{"formula": "Al(hfac)Cl2 adsorbed on Al/Cu-terminated η2-CuAl(001) (axes b < c < a)", "case": "hfac: hexafluoroacetylacetonate", "xc": "rev-vdW-DF2", "shortest bond from adsorbate Al to surface Cu [Å]": 2.69, "shortest bond from adsorbate Al to surface Al [Å]": 2.80, "shortest bond from adsorbate Cl to surface Al [Å]": 2.25, "shortest bond from adsorbate O to surface Al [Å]": 1.84, "shortest bond from adsorbate C to surface Al [Å]": 2.18, "longest Al-Cl bond length within the adsorbate [Å]": 2.56}
{"formula": "Al(Me-amd)(CH3) adsorbed on Al/Cu-terminated θ-CuAl2(101)", "case": "Me-amd: N,N'-dimethylacetamidinate", "xc": "rev-vdW-DF2", "shortest bond from adsorbate Al to surface Cu [Å]": 2.37, "shortest bond from adsorbate Al to surface Al [Å]": 2.91, "shortest bond from adsorbate N to surface Al [Å]": 2.07, "longest Al-C bond length within the adsorbate [Å]": 2.46, "longest Al-N bond length within the adsorbate [Å]": 2.07, "longest C-N bond length within the adsorbate [Å]": 1.48}